## the reaction BOC(CH3)(CHC(CH3)(O))* → acac* + B* on Ru(0001), acac: acetylacetonate
rev-vdW-DF2 results
B–O distance in the transition state, breaking bond: 2.13 angstrom
imaginary frequency of the transition state (magnitude, rigid slab): 79 cm^-1
net QTAIM charge on the adsorbate in the transition state: -0.52 e
zero-point energy correction to the forward activation energy: -0.02 eV

## bare Ir(111), C atom (in C8H13Pt; bonded to 3 H and Pt; one of 2 alike) of the adsorbed product of the step Pt(MeCp)Me3 → Pt(MeCp)Me2* + Me*, coverage 0.98 per nm²
r2SCAN ΔSCF on r2SCAN+rVV10 geometries results
remark: its lab check passed, but had no case like this; the product may have lower forms
C 1s core-level binding energy (CLBE, Fermi-level reference, aligned to one measured peak): 283.04 eV

## zinc-blende AlP (F-43m), F on P's site, charge +2, F relaxed off the site, no free-carrier scattering, 1e20 defects/cm³
r2SCAN + T-matrix and Boltzmann transport results
remark: this method missed its lab check on dopants that give free carriers; the defect's scattering is probably a little low
average defect scattering rate of 1 THz phonons from the force-constant difference alone: 0.41 ns⁻¹
average defect scattering rate of 1.5 THz phonons from the force-constant difference alone: 2.5 ns⁻¹
average defect scattering rate of 2 THz phonons from the force-constant difference alone: 11 ns⁻¹
average defect scattering rate of 3 THz phonons from the force-constant difference alone: 140 ns⁻¹
average defect scattering rate of 4 THz phonons from the force-constant difference alone: 140 ns⁻¹
average defect scattering rate of 6 THz phonons from the force-constant difference alone: 120 ns⁻¹

## gas-phase cleavage of Fe(CO)₄(PH₃)⁺ into Fe(CO)₄ and PH₃ with charge retention on PH₃
ωB97M-V//ωB97X-D3(BJ) results
remark: not checked against measurements; the double hybrid and the other functionals disagree; a ground state's spin is unsure
ΔE of dissociation at 0 K: 4.21 eV

## amorphous In-Ga-Zn oxide (In:Ga:Zn = 1:1:2), Zn atom (bonded to 4 O; to 5 O without the defect; 2.27 Å from the defect) at an O vacancy holding one H (charge +1; as H on metal; the missing O was bonded to 1 In and 3 Zn; nearest metals Zn at 1.8 Å, In at 2.1 Å, Zn at 2.3 Å, Zn at 2.5 Å and Zn at 3.6 Å)
r²SCAN results
remark: such values missed their lab check; a learned potential made the glass
⁶⁷Zn quadrupole coupling constant (C_Q): 23.1 MHz
EFG tensor asymmetry: 0.17

## 25 cation% In-doped layered hexagonal AlN (buckling suppressed, dopants filling complete columns parallel to c), σ = 0, Al₃₆In₁₂N₄₈ supercell
r2SCAN+rVV10 results
average Bader charge of Al: 2.51 e
average Bader charge of In: 1.66 e
average Bader charge of N: -2.30 e

## adsorbed CNH on the Si-terminated (011) surface of MnP-type RhSi (axis convention b < a < c)
RPBE//rev-vdW-DF2 results
remark: the same calculation in rev-vdW-DF2 missed its lab check
formation energy relative to CH₄(g), NH₃(g) and H₂(g): 2.83 eV

## HfO₂(1̄11) (monoclinic, hydroxylated, 2.3 terminal OH nm⁻² + 2.3 bridging OH nm⁻²), surface O atom (bonded to 2 H and Hf; donating an H bond to O; 0.1 Å above the adsorbate-free surface's top heavy atom) beside reacted HI (split into I (on Hf) and H (on O)), at a coverage of 0.76/nm²
r2SCAN ΔSCF on r2SCAN+rVV10 geometries results
remark: its lab check passed, but had no case like this; other products may be lower
oxygen 1s ionisation energy referred to the adsorbate-free surface's vacuum level after calibration against a single measured line: 538.75 eV
O 1s BE shift from the substrate signal: 3.54 eV
initial-state contribution to the O 1s core-level shift relative to the substrate peak: 1.69 eV
final-state relaxation term in BE(O 1s) − BE(substrate O 1s): 1.85 eV